First-principles data

formula	symmetry	system	functional	remark	result
Ba<sub>2</sub>GaO<sub>3</sub>Br	No. 129	-	HSE06	doubtful: it includes the strain energy of another functional's geometry	formation energy per atom -2.41 eV per atom
ScPdCuSn	No. 216	-	PET-MAD-S 1.6 (machine-learned potential)	-	V/N 16.8 Å^3/atom
VMnIrNi	No. 47	-	MACE-MPA-0 (machine-learned potential)	-	bulk modulus B<sub>0</sub> 206 GPa
Sc<sub>4</sub>PAsBi<sub>2</sub>	No. 10	-	HSE06	without LO-TO splitting	ω<sub>max</sub>(Γ) 280 1/cm
LaScIn	P4/nmm	-	vdW-DF-cx	-	D(E) averaged from about 0.2 eV below to about 0.2 eV above E<sub>F</sub> 1.599 states/eV per atom
Mg5InGa	P4/mmm	-	PBEsol	doubtful: the k-mesh, or the interpolation on it, may be too coarse	D(E) averaged from about 0.2 eV below to about 0.2 eV above E<sub>F</sub> 0.338 states/eV per atom
MgCdSc<sub>8</sub>Zr<sub>2</sub>	No. 139	biaxially strained by +1.6% in the (110) plane	r2SCAN	-	a 4.595 Å; cell length c 27.59 Å; crystal density 3.871 g cm⁻³; nearest-neighbor distance averaged over all atoms 3.185 Å; minimum first-shell coordination distance d<sub>min</sub> of Mg 3.161 Å; maximum first-shell bond length around magnesium 3.290 Å
NaAlPH	P63mc	at 10 GPa	AM05	-	ε<sub>∞</sub> (isotropic average) 6.313; polarization-averaged long-wavelength refractive index 2.513; refractive index difference n<sub>e</sub> − n<sub>o</sub> -0.363
In<sub>3</sub>AlPAs<sub>3</sub>	No. 25	pressurized to 1 GPa	PBEsol	-	V/N 25.6 Å^3/atom
ZrS2	R-3m	+1% biaxial strain in the (0001) plane	MS0	-	computed smallest valence-to-conduction band gap at the same k-point 1.815 eV
SrLaAgAl	No. 216	-	r2SCAN	-	computed E<sub>gap</sub> 0.00 eV
Ba<sub>4</sub>BiTaO<sub>8</sub>	No. 65	-	r2SCAN	-	V/N 17.8 Å^3/atom